Within G0W0@ωB97X-D3(BJ)//ωB97X-D3(BJ), gaseous Mg(CF3)2 (name: bis(trifluoromethyl)magnesium) (remark: not checked against measurements) is found to have a binding energy of occupied level 2 (counted from the highest, with levels of like energy grouped) of 12.0 eV, a binding energy of occupied level 3 (counted from the highest, with levels of like energy grouped) of 14.8 eV, a binding energy of occupied level 4 (counted from the highest, with levels of like energy grouped) of 15.3 eV, a binding energy of occupied level 5 (counted from the highest, with levels of like energy grouped) of 16.4 eV, a binding energy of occupied level 6 (counted from the highest, with levels of like energy grouped) of 18.7 eV and a binding energy of occupied level 7 (counted from the highest, with levels of like energy grouped) of 19.4 eV.

Within RPBE//rev-vdW-DF2, the reaction Al(C2H5)2(EtCp)* → Al(C2H5)(EtCp)* + C2H5* on Al-terminated Ni2Al3(10-11) (remark: an adsorbate's ring lies on the surface, and has nearly left its metal) is found to have an activation barrier from the adsorbed reactant of 0.86 eV.